Calculated properties

Q: What does DFT (r2SCAN) give for Mg2Ir5ZnP2 (space group P4/mbm)?
A: The d_NN(Ir–P) is 2.31 angstrom, the d_NN(Mg–P) is 2.60 angstrom and the d_NN(Ir–Zn) is 2.64 angstrom.